Computed values

GaSn3C3N in Pm was studied in HSE06 hybrid DFT, where its cell volume per atom equals 14.8 Å3/atom.
Within r2SCAN meta-GGA, Sc2RhPd in Fm-3m is found to have a cell volume per atom of 17.2 Å3/atom.
Within DD-r2SCANH, RbKAu2C4 in I4/mmm is found to have a theoretical E_gap of 3.78 eV.
Al5As4Sb in I-4m2 was studied in PET-OMAD-S (machine-learned potential), where its elastic modulus C44 equals 44.72 GPa, its Poisson's ratio from the Hill-averaged bulk and shear moduli equals 0.270, its estimated Vickers hardness (empirical correlation) equals 5.121 GPa, its aggregate compressional wave velocity VP equals 5.294 km s⁻¹, its transverse acoustic velocity vT in polycrystalline form equals 2.971 km s⁻¹ and its ΘD (elastic) equals 341.0 K.
Within optB88-vdW, ordered Hf0.5Zr0.5Se5 in Amm2 is found to have a cell volume per atom of 26.8 Å3/atom.
Co4Si in I4/m was studied in BEEF-vdW (remark: doubtful: it includes the strain energy of another functional's geometry), where its formation energy equals -0.18 eV per atom.
Cu2MgCl4 in P-42m was studied in r2SCAN meta-GGA, where its cell volume per atom equals 22.1 Å3/atom.
Within r2SCAN meta-GGA, Ta4InC2P in P-6m2 is found to have a cell volume per atom of 14.6 Å3/atom.
Hg4CdSe2Te3 in Imm2 was studied in PET-OMat-S (machine-learned potential) (remark: without LO-TO splitting), where its highest Γ-point phonon frequency equals 155 1/cm.
Within PET-OMAD-S+D3(BJ) (machine-learned potential), Ga3TeSe2 in Cm (+1% biaxial strain in the (001) plane) (remark: without LO-TO splitting) is found to have a highest Γ-point phonon frequency of 296 1/cm.
Within MACE-MPA-0 (machine-learned potential), TaPd4 in I4/m is found to have an elastic modulus C44 of 102.5 GPa, a Poisson's ratio from the Hill-averaged bulk and shear moduli of 0.340, an aggregate compressional wave velocity VP of 4.669 km s⁻¹, a transverse acoustic velocity vT in polycrystalline form of 2.300 km s⁻¹ and a ΘD (elastic) of 307.8 K.
As measured, unstrained Ca2Si (Pnma) has a band gap of 0.9 eV (298 K, from conductivity slope or optical absorption edge, not stated which). cubic dicalcium silicide (uniaxial [001] strain of +4.5%, laterally clamped) was studied in HSE06 hybrid DFT, where its theoretical E_gap equals 0.94 eV.